Simulation summary

At the SCAN+rVV10 level, hexagonal divanadium nitride shows a volume of 10 Å³/atom.
According to HSE12s, Zr2BTe in R-3m has a volume of 19 Å³/atom.